{"compound": "MnFe", "space_group": "P-3m1, no. 164", "method": "GGA-PBEsol", "atomic volume [Å3/atom]": 10}